{"formula": "BaMn3As3", "sg": "P63/m", "case": "(10-10) surface, 15.0 Å film", "xc": "hybrid DFT (HSE06)", "DOS within ~0.2 eV of EF [states/eV per atom]": 0.320, "near-EF spin polarization [%]": -6.88}
{"formula": "Ba2Ga3Si", "sg": "P-6m2", "xc": "hybrid DFT (HSE06)", "DOS within ~0.4 eV of EF [states/eV per atom]": 0.442}
{"formula": "PbTe2", "sg": "Pnnm", "case": "(001) slab, 9.5 Å film", "xc": "DFT (r2SCAN)", "valence band maximum below the vacuum level [eV]": 4.59}
{"formula": "IrPtCo6Ni2", "sg": "Pm", "xc": "r2SCAN+rVV10", "DOS within ~0.4 eV of EF [states/eV per atom]": 0.943, "near-EF spin polarization [%]": -64.78, "largest atomic spin magnetic moment [μ_B]": 2.040}
{"formula": "NbV2Ir5", "sg": "Amm2", "xc": "DFT (LDA)", "DOS within ~0.4 eV of EF [states/eV per atom]": 0.824}
{"formula": "BiSb3S3Te3", "case": "Sn at the Bi position in a sheet, 1 in 4", "xc": "DFT-PBEsol", "unit-cell parameter a [Å]": 4.074, "b [Å]": 7.056, "thickness d from the bottommost to the topmost atom [Å]": 7.476, "average bond length at the dopant site (6 nearest neighbors) [Å]": 2.894, "relative change in area per atom [%]": -0.587}
{"formula": "CdCr2S4", "sg": "I4_1/amd", "case": "Al at the Cd position, 1 in 4", "xc": "DFT (r2SCAN)", "unit-cell parameter a [Å]": 7.232, "lattice parameter c [Å]": 10.23, "average bond length at the dopant site (4 nearest neighbors) [Å]": 2.297, "ΔV/V (per-atom volumes) [%]": -1.641}
{"formula": "MgLaPdAg", "sg": "R3m", "case": "(11-20) slab, 9.3 Å film", "xc": "optB88-vdW", "workfunction [eV]": 3.72}